Computed values

crystal; space group; theory; remark; highest zone-center phonon frequency [cm-1]
trigonal Mo2Si; P-31m, trigonal; PBEsol; without LO-TO splitting; 457